crystal	space group	theory	remark	mh* (harmonic average over directions) [mₑ]
AuSbS2	R3m, #160	DFT-r2SCAN	doubtful: the gap is so narrow that the bands may be inverted	0.276